Relaxed structures from a DFT study of interstitial O near the interface of amorphous HfO2 on amorphous InGa3Zn2O8

They can include metastable forms and reference structures, such as a clean host or a free molecule. Learned potentials proposed many of the starting structures, and made any amorphous part.

A periodic cell (Ga30Hf40In10O161Zn20, charge -1, net moment 1 μB), relaxed in r2SCAN:
261
Lattice="11 0 0 0 11 0 0 0 25.96" pbc="T T T"
O 6.306 8.413 0.053
Ga 0.878 4.863 0.209
O 0.621 1.311 0.351
Ga 1.832 9.314 0.558
O 4.533 5.737 0.746
O 4.298 10.985 0.662
O 0.62 7.959 0.789
O 3.485 8.451 0.911
Zn 4.763 1.888 0.965
O 10.278 5.827 0.985
In 9.695 2.449 1.064
O 7.703 9.956 1.397
Zn 7.27 0.86 1.75
O 1.842 5.489 1.717
O 7.191 5.864 1.721
Zn 7.096 7.955 1.808
In 9.791 9.832 1.858
O 1.036 10.339 1.927
Ga 1.388 1.289 2.1
Zn 5.709 4.576 2.082
Ga 4.519 9.768 2.085
O 3.149 2.017 2.161
O 6.201 2.621 2.159
Ga 0.516 6.764 2.293
O 9.069 7.777 2.35
O 0.58 3.021 2.374
In 3.479 6.762 2.449
O 9.352 0.883 2.476
Ga 8.908 5.607 2.539
O 8.894 3.721 2.563
Zn 2.636 3.826 2.696
O 5.238 8.073 2.872
O 5.771 0.059 2.997
O 1.716 7.861 3.165
O 4.241 4.893 3.381
O 3.354 10.165 3.469
Zn 7.547 2.876 3.631
O 10.599 5.79 3.589
Zn 4.056 1.016 3.687
Ga 1.52 9.672 3.728
Ga 0.166 4.055 3.878
O 1.182 0.758 4.049
O 10.3 9.656 4.006
O 8.174 6.053 4.298
In 10.092 0.814 4.504
In 9.063 7.952 4.499
Ga 6.753 10.653 4.478
O 1.899 4.234 4.569
Ga 5.452 7.882 4.717
O 7.106 8.889 4.704
O 8.025 0.982 4.937
O 3.467 6.889 4.875
O 10.227 2.972 5.033
O 6.609 3.561 5.113
Ga 3.458 5.04 5.155
O 3.701 1.982 5.253
Ga 7.217 5.194 5.566
O 1.624 9.334 5.587
O 5.897 6.443 5.73
O 5.876 0.256 5.978
In 1.909 1.284 5.999
Ga 2.75 8.026 6.108
Zn 5.069 2.905 6.182
O 4.564 8.703 6.326
O 10.828 0.354 6.549
O 9.74 7.911 6.46
Zn 0.012 9.339 6.662
Ga 7.476 1.124 6.769
Ga 10.425 3.413 6.802
O 4.076 4.537 6.829
Ga 4.731 10.393 7.097
O 1.056 2.693 7.289
O 7.94 5.188 7.287
O 10.524 5.163 7.285
O 3.027 0.044 7.375
Zn 5.643 7.252 7.417
O 6.325 2.329 7.58
O 9.093 2.321 7.59
Ga 9.112 6.626 7.624
O 2.01 7.452 7.688
O 8.33 10.766 7.78
Ga 9.955 0.622 8.224
O 7.406 7.655 8.21
Zn 0.906 5.905 8.275
O 0.364 9.855 8.644
O 5.787 10.394 8.586
In 7.687 3.615 8.716
Ga 4.19 4.693 8.758
Ga 7.445 9.425 8.838
O 4.527 6.689 8.88
Ga 2.176 10.378 8.878
Zn 1.722 2.699 9.011
O 3.743 2.895 9.1
Zn 5.507 1.522 9.161
O 10.19 6.92 9.213
Ga 2.829 7.423 9.42
O 5.982 4.643 9.532
O 3.445 9.208 9.527
O 2.349 5.497 9.573
O 1.924 0.818 9.941
Ga 10.699 8.73 10.014
O 9.942 1.017 10.057
O 7.176 2.069 10.123
O 8.92 9.369 10.122
In 6.336 6.635 10.163
O 8.814 4.186 10.489
O 6.402 8.821 10.459
O 1.333 7.882 10.576
Ga 4.856 9.893 10.638
O 4.816 0.709 10.717
Ga 9.545 5.881 10.69
O 1.13 3.188 10.759
Ga 8.322 0.926 10.992
In 3.346 2.082 11.114
Zn 0.542 0.499 11.206
O 8.15 6.896 11.171
Ga 1.841 4.874 11.4
Zn 7.29 3.472 11.681
O 3.53 4.097 11.655
O 10.974 5.354 11.676
Ga 7.918 8.835 11.678
O 0.063 9.64 11.822
O 5.177 6.616 11.883
In 10.359 3.106 12.104
O 7.602 10.71 12.167
O 4.477 9.361 12.344
O 8.45 2.062 12.503
Ga 1.134 8.088 12.474
Ga 4.794 5.009 12.558
O 2.904 1.064 12.829
O 2.075 6.364 12.788
O 0.121 1.272 12.943
O 6.081 3.82 13.07
Zn 5.676 8.056 13.143
O 1.226 3.75 13.36
O 10.589 7.462 13.382
O 7.581 8.271 13.372
Zn 10.334 10.429 13.45
Zn 3.408 10.291 13.532
O 9.603 4.265 13.743
Hf 0.182 5.547 13.853
O 2.135 8.678 14.002
Hf 7.389 0.855 14.062
Hf 1.821 2.034 14.171
O 4.238 5.275 14.331
Zn 8.986 7.606 14.528
Hf 3.112 6.929 14.661
O 8.828 10.717 14.684
O 5.712 1.861 14.937
O 4.886 7.882 14.893
O 0.234 10.476 15.15
Hf 5.323 3.809 15.207
O 6.143 10.467 15.202
O 2.955 0.002 15.294
O 8.526 2.162 15.301
O 1.59 5.707 15.319
O 3.179 2.935 15.446
O 7.047 4.918 15.632
O 9.989 5.986 15.577
Hf 8.919 4.175 15.717
O 0.672 1.924 15.83
Hf 9.939 0.837 16.082
O 8.008 7.917 16.143
Hf 1.574 9.489 16.158
Hf 4.69 0.545 16.274
Hf 6.136 8.706 16.313
O 2.625 7.655 16.576
O 10.938 8.142 16.804
O 10.949 4.089 16.924
Hf 0.629 6.245 17.041
Hf 1.871 3.068 17.148
O 5.322 3.902 17.209
O 4.511 9.672 17.194
O 5.444 7.095 17.514
O 9.735 10.419 17.532
O 8.441 4.285 17.687
O 5.941 1 17.8
O 3.473 1.819 17.843
Hf 9.024 8.491 17.826
O 1.85 10.411 17.811
O 9.574 1.876 17.851
Hf 6.786 5.504 17.867
O 2.135 4.891 18.007
O 7.18 9.485 18.062
Hf 3.729 7.981 18.431
O 1.021 2.045 18.694
O 8.167 6.801 18.717
Hf 10.118 3.664 18.834
Hf 5.255 2.708 18.89
O 10.741 5.781 18.862
O 1.704 7.555 19.021
Hf 10 0.467 19.251
Hf 2.542 0.62 19.335
O 6.14 4.632 19.537
Hf 6.402 10.821 19.473
O 10.127 8.42 19.577
O 3.848 6.347 19.657
O 5.065 9.016 19.701
O 6.912 2.001 19.893
Hf 1.767 5.658 19.931
O 3.035 9.592 20.03
O 4.554 0.906 20.053
O 8.393 10.703 20.145
O 8.862 4.518 20.215
O 0.679 10.857 20.182
O 0.655 4 20.407
Hf 9.453 6.488 20.436
O 9.772 2.114 20.472
O 4.157 3.417 20.463
Hf 0.938 8.817 20.537
O 2.293 1.681 21.181
Hf 4.744 5.301 21.226
Hf 7.63 3.28 21.257
O 0.412 6.819 21.274
O 8.074 7.718 21.34
Hf 0.482 2.349 21.543
O 6.315 10.072 21.483
O 2.664 5.604 21.757
Hf 4.408 9.088 21.759
Hf 4.167 2.005 22.038
O 6.643 4.896 22.041
O 5.331 7.194 22.015
O 10.389 9.514 22.014
Hf 8.225 9.642 21.963
O 2.335 8.431 22.124
O 9.151 5.698 22.432
O 6.182 2.166 22.532
O 4.055 10.959 22.512
O 4.218 3.993 22.931
Hf 7.283 6.666 22.941
O 8.668 2.854 22.964
Hf 1.653 6.778 23.077
O 0.445 3.507 23.163
O 0.463 0.965 23.254
O 8.773 10.802 23.609
O 7.468 8.624 23.66
Hf 10.77 10.177 23.836
Hf 9.624 4.418 23.926
O 0.337 8.191 23.993
O 4.38 8.924 23.986
O 3.186 1.725 24.084
Hf 7.095 2.175 24.389
O 3.13 6.379 24.416
O 0.339 5.794 24.538
O 5.837 5.969 24.493
Hf 3.937 10.834 24.54
O 6.076 0.28 24.657
Hf 1.276 2.223 24.665
O 8.568 6.363 24.73
Hf 4.15 4.496 24.815
O 1.925 10.235 24.947
O 8.066 3.823 25.183
Hf 7.543 9.992 25.228
Hf 4.681 7.475 25.334
O 5.434 3.006 25.407
Hf 10.2 7.349 25.415
O 2.347 3.845 25.508
O 10.689 3.51 25.552
O 9.662 9.405 25.609
Zn 7.209 5.412 25.832
O 8.169 1.209 25.917

A periodic cell (Ga30Hf40In10O161Zn20, charge -1, net moment 1 μB), relaxed in r2SCAN:
261
Lattice="11 0 0 0 11 0 0 0 25.96" pbc="T T T"
O 6.336 8.366 0.034
Ga 0.892 4.851 0.205
O 0.642 1.303 0.339
Ga 1.85 9.296 0.564
O 4.526 5.739 0.746
O 0.739 7.855 0.744
O 4.194 10.985 0.693
Zn 4.752 1.889 0.934
O 3.509 8.443 0.934
O 10.276 5.8 0.99
In 9.706 2.426 1.053
O 7.664 9.952 1.415
Zn 7.25 0.871 1.708
O 1.845 5.448 1.736
O 7.197 5.839 1.694
Zn 7.092 7.926 1.804
In 9.764 9.83 1.884
O 1.037 10.312 1.926
Ga 1.396 1.269 2.09
O 6.191 2.612 2.14
Zn 5.704 4.571 2.062
Ga 4.505 9.763 2.103
O 3.149 2.012 2.171
Ga 0.525 6.738 2.296
O 0.568 2.99 2.375
O 9.069 7.757 2.357
O 9.342 0.875 2.477
Ga 8.906 5.585 2.531
In 3.476 6.751 2.452
O 8.888 3.7 2.551
Zn 2.644 3.812 2.704
O 5.241 8.059 2.88
O 5.754 0.059 2.991
O 1.704 7.844 3.182
O 4.25 4.887 3.388
O 3.353 10.145 3.503
Zn 7.533 2.867 3.616
O 10.595 5.768 3.59
Zn 4.049 1.009 3.687
Ga 1.515 9.661 3.733
Ga 0.17 4.036 3.872
O 1.177 0.74 4.047
O 10.287 9.649 4.019
O 8.163 6.035 4.289
In 10.086 0.813 4.497
In 9.054 7.934 4.497
Ga 6.748 10.646 4.461
O 1.899 4.213 4.577
Ga 5.45 7.876 4.721
O 7.103 8.884 4.712
O 8.018 0.972 4.934
O 3.458 6.876 4.885
O 10.229 2.963 5.036
O 6.608 3.543 5.113
Ga 3.457 5.029 5.158
O 3.694 1.966 5.261
Ga 7.207 5.181 5.56
O 1.611 9.325 5.596
O 5.894 6.435 5.733
O 5.87 0.244 5.968
In 1.899 1.27 5.996
Ga 2.739 8.016 6.109
Zn 5.063 2.894 6.179
O 4.556 8.692 6.332
O 10.814 0.349 6.547
O 9.726 7.903 6.461
Zn 10.992 9.338 6.656
Ga 7.46 1.113 6.759
Ga 10.426 3.406 6.803
O 4.075 4.527 6.837
Ga 4.721 10.387 7.087
O 1.051 2.677 7.298
O 7.924 5.186 7.287
O 10.512 5.153 7.297
O 3.019 0.037 7.381
Zn 5.631 7.244 7.417
O 6.316 2.318 7.58
O 9.086 2.32 7.588
Ga 9.098 6.62 7.623
O 2.004 7.446 7.695
O 8.317 10.765 7.785
Ga 9.942 0.626 8.218
O 7.388 7.654 8.226
Zn 0.898 5.901 8.275
O 0.356 9.862 8.646
O 5.77 10.397 8.583
In 7.678 3.607 8.706
Ga 4.19 4.682 8.765
Ga 7.427 9.429 8.842
O 4.52 6.677 8.886
Ga 2.172 10.37 8.884
Zn 1.734 2.691 9.013
O 3.748 2.882 9.116
Zn 5.496 1.497 9.159
O 10.174 6.925 9.209
Ga 2.818 7.414 9.426
O 3.436 9.199 9.545
O 5.983 4.637 9.558
O 2.34 5.493 9.58
O 1.937 0.809 9.959
Ga 10.687 8.735 10.009
O 9.927 1.023 10.055
O 7.167 2.058 10.114
O 8.909 9.367 10.128
In 6.323 6.643 10.166
O 8.812 4.181 10.485
O 6.39 8.833 10.472
O 1.313 7.886 10.573
O 4.826 0.699 10.744
O 1.112 3.187 10.75
Ga 9.529 5.888 10.679
Ga 4.834 9.883 10.666
Ga 8.31 0.919 10.994
In 3.351 2.063 11.134
Zn 0.523 0.513 11.192
O 8.134 6.892 11.181
Ga 1.828 4.866 11.405
Zn 7.245 3.46 11.649
O 3.523 4.087 11.652
O 10.959 5.366 11.668
Ga 7.91 8.828 11.686
O 0.062 9.656 11.826
O 5.157 6.643 11.887
In 10.312 3.133 12.052
O 7.618 10.702 12.185
O 4.449 9.355 12.372
O 8.416 2.069 12.5
Ga 4.777 5.026 12.538
Ga 1.12 8.098 12.471
O 2.07 6.386 12.777
O 2.909 1.067 12.882
O 0.101 1.323 12.914
O 6.077 3.858 13.054
Zn 5.665 8.065 13.179
O 1.25 3.806 13.318
O 10.565 7.474 13.378
O 7.568 8.272 13.383
Zn 10.338 10.457 13.442
Zn 3.412 10.289 13.585
O 9.624 4.253 13.743
Hf 0.175 5.57 13.842
O 2.098 8.674 14.026
Hf 7.397 0.851 14.068
Hf 1.778 2.101 14.126
O 4.229 5.288 14.318
Zn 8.963 7.596 14.533
Hf 3.123 6.949 14.658
O 8.848 10.713 14.704
O 5.715 1.888 14.899
O 4.885 7.924 14.943
O 0.303 10.559 15.106
Hf 5.336 3.84 15.184
O 6.145 10.489 15.213
O 8.521 2.163 15.296
O 1.591 5.736 15.306
O 3.17 2.898 15.445
O 3.051 10.85 15.401
O 7.053 4.939 15.601
O 9.986 5.967 15.573
Hf 8.909 4.171 15.71
O 0.665 1.972 15.797
Hf 9.96 0.859 16.071
Hf 1.53 9.447 16.146
O 8.002 7.879 16.167
Hf 4.726 0.614 16.273
Hf 6.175 8.752 16.367
O 2.671 7.683 16.569
O 10.944 8.107 16.756
O 10.948 4.076 16.944
Hf 0.605 6.189 17.037
Hf 1.883 3.024 17.155
O 5.288 3.987 17.177
O 4.735 9.789 17.479
O 9.957 10.413 17.507
O 5.461 7.203 17.583
O 6.034 1.176 17.71
O 8.422 4.321 17.677
O 3.512 1.801 17.825
O 9.57 1.877 17.841
Hf 6.782 5.584 17.845
Hf 9.074 8.516 17.816
O 2.102 10.125 17.878
O 2.144 4.878 17.975
O 7.333 9.615 17.977
Hf 3.643 8.107 18.401
O 1.073 1.827 18.598
O 8.171 6.847 18.715
Hf 10.07 3.685 18.842
Hf 5.265 2.794 18.864
O 10.731 5.784 18.864
O 1.674 7.563 19.008
Hf 10.148 0.485 19.221
Hf 2.672 0.518 19.31
Hf 6.556 -0.001 19.352
O 6.123 4.703 19.498
O 3.85 6.452 19.637
O 10.137 8.418 19.565
O 6.959 2.087 19.854
Hf 1.782 5.667 19.902
O 4.636 0.968 20.008
O 3.386 9.446 20.031
O 0.816 10.775 20.136
O 8.48 10.767 20.086
O 8.863 4.55 20.22
O 0.729 3.951 20.301
O 9.87 2.122 20.43
O 4.123 3.48 20.419
Hf 9.434 6.535 20.453
Hf 0.927 8.785 20.55
O 6.176 9.765 20.942
O 2.324 1.631 21.122
Hf 4.735 5.356 21.188
Hf 7.618 3.344 21.279
O 0.406 6.794 21.267
O 8.107 7.788 21.364
Hf 0.532 2.368 21.536
O 2.662 5.645 21.723
Hf 4.422 9.091 21.843
Hf 4.136 2.057 22.015
O 6.642 5.001 21.987
O 5.298 7.226 22.02
O 10.385 9.558 21.961
Hf 8.208 9.795 21.955
O 2.288 8.477 22.145
O 9.144 5.746 22.438
O 4.258 0.008 22.533
O 6.092 2.419 22.502
O 7.549 0.653 22.656
O 8.738 2.936 22.895
O 4.15 4.037 22.9
Hf 7.281 6.748 22.929
O 0.479 3.537 23.136
Hf 1.651 6.766 23.083
O 0.504 0.971 23.213
O 7.269 8.752 23.567
Hf 10.908 10.128 23.811
O 8.978 10.585 23.805
Hf 9.63 4.455 23.913
O 3.16 1.719 24.033
O 0.295 8.138 23.96
O 4.317 8.944 24.02
Hf 7.134 2.101 24.282
O 3.125 6.389 24.411
O 0.352 5.776 24.542
O 5.82 5.965 24.479
Hf 3.954 10.871 24.566
Hf 1.264 2.235 24.651
O 8.541 6.442 24.728
O 6.037 0.279 24.821
Hf 4.169 4.483 24.796
O 1.92 10.208 24.938
O 8.044 3.819 25.088
Hf 4.678 7.463 25.342
Hf 7.549 9.975 25.253
O 5.415 2.979 25.367
O 10.683 3.504 25.537
O 2.358 3.833 25.501
Hf 10.209 7.338 25.454
O 9.701 9.328 25.736
Zn 7.208 5.39 25.795
O 8.197 1.21 25.893

A periodic cell (Ga30Hf40In10O161Zn20), relaxed in r2SCAN:
261
Lattice="11 0 0 0 11 0 0 0 25.96" pbc="T T T"
O 6.31 8.411 0.054
Ga 0.883 4.881 0.214
O 0.616 1.318 0.359
Ga 1.836 9.327 0.573
O 4.525 5.748 0.749
O 4.299 10.994 0.669
O 0.634 7.961 0.776
O 3.486 8.463 0.925
Zn 4.768 1.9 0.986
O 10.281 5.842 0.975
In 9.7 2.459 1.08
O 7.703 9.96 1.395
O 1.841 5.5 1.723
O 7.19 5.877 1.728
Zn 7.273 0.868 1.759
Zn 7.099 7.968 1.823
In 9.789 9.843 1.871
O 1.026 10.348 1.931
Ga 1.385 1.296 2.115
Zn 5.718 4.585 2.11
Ga 4.518 9.778 2.1
O 3.145 2.025 2.165
O 6.208 2.63 2.159
Ga 0.508 6.775 2.293
O 0.574 3.026 2.38
O 9.078 7.787 2.354
O 9.342 0.892 2.484
In 3.468 6.773 2.481
O 8.884 3.732 2.562
Ga 8.904 5.615 2.551
Zn 2.635 3.834 2.701
O 5.237 8.081 2.877
O 5.77 0.067 3
O 1.701 7.875 3.167
O 4.241 4.899 3.384
O 3.345 10.176 3.472
Zn 7.555 2.874 3.646
O 10.595 5.793 3.586
Zn 4.051 1.023 3.697
Ga 1.51 9.684 3.739
Ga 0.167 4.062 3.887
O 10.299 9.668 4.013
O 1.177 0.766 4.053
O 8.17 6.064 4.303
In 10.089 0.822 4.517
In 9.067 7.959 4.507
Ga 6.751 10.663 4.484
O 1.899 4.24 4.57
Ga 5.461 7.894 4.723
O 7.111 8.899 4.699
O 8.021 0.994 4.942
O 3.456 6.89 4.872
O 10.217 2.981 5.035
O 6.602 3.571 5.111
Ga 3.46 5.042 5.163
O 3.698 1.993 5.257
Ga 7.212 5.201 5.571
O 1.622 9.341 5.594
O 5.89 6.448 5.729
O 5.875 0.259 5.985
In 1.909 1.29 6.006
Ga 2.746 8.029 6.108
Zn 5.07 2.906 6.187
O 4.562 8.706 6.323
O 9.737 7.918 6.467
O 10.828 0.361 6.556
Zn 0.01 9.344 6.67
Ga 7.475 1.125 6.777
Ga 10.42 3.417 6.806
O 4.08 4.54 6.833
Ga 4.727 10.394 7.101
O 1.056 2.706 7.285
O 7.931 5.192 7.293
O 10.515 5.168 7.283
O 3.026 0.049 7.378
Zn 5.636 7.254 7.418
O 6.325 2.331 7.584
O 9.092 2.322 7.596
Ga 9.109 6.628 7.625
O 2.008 7.453 7.688
O 8.33 10.769 7.789
Ga 9.955 0.625 8.232
O 7.4 7.656 8.217
Zn 0.904 5.906 8.265
O 0.358 9.861 8.65
O 5.783 10.392 8.591
In 7.685 3.615 8.718
Ga 4.191 4.692 8.761
Ga 7.444 9.426 8.844
O 4.525 6.684 8.881
Ga 2.172 10.378 8.877
Zn 1.721 2.697 9.007
O 3.741 2.893 9.099
Zn 5.51 1.514 9.162
O 10.184 6.924 9.214
Ga 2.826 7.422 9.419
O 5.981 4.637 9.55
O 3.442 9.207 9.518
O 2.344 5.498 9.57
O 1.925 0.818 9.944
Ga 10.695 8.729 10.015
O 9.942 1.021 10.068
O 7.18 2.062 10.123
O 8.917 9.371 10.133
In 6.338 6.636 10.156
O 8.814 4.182 10.496
O 6.399 8.822 10.467
O 1.33 7.887 10.578
Ga 4.849 9.89 10.631
O 4.826 0.705 10.727
O 1.109 3.19 10.747
Ga 9.538 5.883 10.685
Ga 8.319 0.914 10.994
In 3.352 2.076 11.105
Zn 0.543 0.498 11.209
O 8.145 6.894 11.184
Ga 1.83 4.869 11.382
Zn 7.276 3.46 11.671
O 3.514 4.088 11.655
O 10.973 5.366 11.668
Ga 7.912 8.827 11.687
O 0.067 9.644 11.834
O 5.168 6.608 11.87
In 10.343 3.103 12.077
O 7.606 10.702 12.18
O 4.447 9.347 12.332
O 8.44 2.056 12.508
Ga 4.79 4.999 12.538
Ga 1.13 8.095 12.474
O 2.893 1.065 12.822
O 2.07 6.37 12.786
O 0.111 1.274 12.948
O 6.069 3.807 13.066
Zn 5.653 8.047 13.124
O 1.212 3.752 13.343
O 10.584 7.466 13.385
O 7.556 8.269 13.384
Zn 3.393 10.292 13.517
Zn 10.341 10.428 13.46
O 9.592 4.261 13.727
Hf 0.17 5.543 13.831
O 2.124 8.676 14.023
Hf 7.399 0.85 14.054
Hf 1.801 2.039 14.148
O 4.234 5.267 14.314
Zn 8.979 7.61 14.514
Hf 3.097 6.905 14.639
O 8.835 10.71 14.695
O 5.709 1.845 14.929
O 4.873 7.864 14.883
Hf 5.312 3.796 15.185
O 0.238 10.47 15.173
O 6.152 10.451 15.19
O 2.959 0.004 15.286
O 8.532 2.151 15.313
O 1.576 5.689 15.305
O 3.163 2.96 15.425
O 7.042 4.906 15.621
O 9.979 5.977 15.568
Hf 8.908 4.163 15.694
O 0.674 1.922 15.829
Hf 9.944 0.828 16.093
O 8.017 7.904 16.147
Hf 1.591 9.484 16.154
Hf 4.704 0.509 16.253
Hf 6.137 8.684 16.274
O 2.606 7.619 16.577
O 10.937 8.137 16.83
O 10.941 4.075 16.921
Hf 0.581 6.225 17.008
Hf 1.881 3.096 17.108
O 4.522 9.626 17.149
O 5.319 3.907 17.194
O 5.456 7.071 17.493
O 9.758 10.403 17.554
O 8.448 4.266 17.675
O 5.931 1.002 17.79
O 3.486 1.865 17.82
Hf 6.79 5.477 17.843
Hf 8.99 8.49 17.83
O 1.973 10.383 17.815
O 9.591 1.847 17.88
O 2.12 4.921 17.986
O 7.16 9.481 18.085
Hf 3.724 7.907 18.347
O 1.053 2.026 18.67
O 8.15 6.778 18.719
Hf 10.124 3.643 18.827
Hf 5.26 2.725 18.876
O 10.739 5.787 18.865
O 1.721 7.617 19.103
Hf 10.063 0.443 19.267
Hf 2.565 0.691 19.281
O 6.146 4.618 19.528
Hf 6.452 10.89 19.473
O 3.856 6.32 19.621
O 10.059 8.389 19.605
O 4.884 9.142 19.686
O 6.933 2.001 19.881
Hf 1.76 5.675 19.917
O 3.463 9.528 19.912
O 4.564 0.936 20.043
O 0.792 10.745 20.115
O 8.864 4.471 20.207
O 8.429 10.719 20.157
O 0.676 3.999 20.383
Hf 9.409 6.442 20.433
O 9.841 2.079 20.484
O 4.148 3.42 20.454
Hf 0.79 8.752 20.588
O 2.289 1.663 21.177
Hf 4.734 5.288 21.211
Hf 7.614 3.279 21.28
O 0.364 6.78 21.313
O 8.074 7.702 21.359
O 6.314 10.043 21.434
Hf 0.505 2.39 21.571
O 2.663 5.628 21.742
Hf 4.456 9.054 21.887
Hf 4.164 2.003 22.038
O 6.624 4.891 22.036
O 5.338 7.183 22.025
O 2.347 8.453 22.038
O 10.368 9.536 22.02
Hf 8.214 9.635 21.968
O 9.111 5.658 22.428
O 6.18 2.16 22.528
O 4.077 10.959 22.526
O 4.205 3.991 22.921
O 8.67 2.85 22.97
Hf 7.281 6.653 22.961
Hf 1.672 6.796 23.08
O 0.455 3.537 23.182
O 0.456 0.985 23.267
O 8.761 10.8 23.609
O 7.437 8.63 23.654
Hf 9.623 4.421 23.94
Hf 10.764 10.201 23.858
O 0.355 8.218 23.974
O 4.368 8.923 24.009
O 3.182 1.731 24.084
Hf 7.097 2.173 24.399
O 3.144 6.391 24.402
O 0.351 5.813 24.526
O 5.84 5.963 24.504
Hf 3.929 10.858 24.565
O 6.074 0.278 24.66
Hf 1.275 2.236 24.686
O 8.578 6.374 24.729
Hf 4.157 4.493 24.811
O 1.925 10.25 24.957
O 8.062 3.829 25.183
Hf 7.54 9.996 25.235
O 5.431 3.002 25.403
Hf 10.216 7.361 25.408
Hf 4.684 7.459 25.384
O 2.351 3.86 25.509
O 10.692 3.523 25.563
O 9.668 9.414 25.605
Zn 7.222 5.419 25.846
O 8.171 1.213 25.917
